DFT results

CuTmS2 (Pnma, #62)
functional: r2SCAN
electronic dielectric constant: 7.08
ionic dielectric constant ε_ion: 7.17
refractive index: 2.66
n_max − n_min: 0.174
reflectance R (hν < E_g): 0.206
electronic polarizability: 12.8 Å³ per formula unit